DFT-HSE06 run on Ag3Sn2Ge3P6 (I-43m), (211) surface, ending in Ag over 2 Sn, from the bulk band edges finished: ionisation energy = 5.14 eV
DFT-r2SCAN run on common salt (NaCl), (110) facet, top layer NaCl, then NaCl, from the bulk band edges finished: ionisation energy = 7.04 eV [measured: NaCl (Fm-3m): ionisation energy 8.54 eV (photoelectric threshold)]
DFT-HSE06 run on FeO6Sr2Ta (001) surface (P21/c), top layer Sr2O2, then 2 O, from the bulk band edges finished: ionisation energy = 4.65 eV
DFT-r2SCAN run on AlAsGaP (11-20) surface (R3m), top layer AlAsGaP, then AlAsGaP, from the bulk band edges finished: ionisation energy = 5.51 eV